DFT results

* Rh at the Σ13 (431)[-111] symmetric tilt grain boundary in bcc Mo, one solute atom per 1.01 nm²: r²SCAN (remark: this method missed its lab check) E_seg,min (from a bulk Mo substitutional site, negative if bound) -1.03 eV